First-principles data

AuAg4Sb (P2/m) / HSE03 / average DOS within approximately ±0.4 eV of the Fermi level: 0.249 states/eV per atom
NdIr2 (Fd-3m) / GGA-PBEsol / average DOS within approximately ±0.4 eV of the Fermi level: 2.402 states/eV per atom / spin polarization ratio near the Fermi energy: 75.75 % / maximum local spin moment: 2.957 μB
Nb3Al3Si2C4 (P-3m1) / r²SCAN / average DOS within approximately ±0.4 eV of the Fermi level: 0.303 states/eV per atom
Ag3Bi (Pmmn) / HSE / average DOS within approximately ±0.4 eV of the Fermi level: 0.237 states/eV per atom / highest Γ-point phonon frequency of the simulation cell: 125.3 cm-1
CuAl (Pm-3m) / r2SCAN-L / average DOS within approximately ±0.4 eV of the Fermi level: 0.324 states/eV per atom
LaSc2Ga3 (P4/mmm) / r2SCAN+SOC / average DOS within approximately ±0.4 eV of the Fermi level: 0.533 states/eV per atom
Zr2NbVW2 (C2/m) / r²SCAN / average DOS within approximately ±0.4 eV of the Fermi level: 1.131 states/eV per atom / highest Γ-point phonon frequency of the simulation cell: 303.9 cm-1 / alloy formation enthalpy from the Imma parent compounds ZrNbW and ZrVW: 6.349 meV/atom
Hf4AsPTe4 (C2/m) / rev-vdW-DF2 / average DOS within approximately ±0.4 eV of the Fermi level: 0.339 states/eV per atom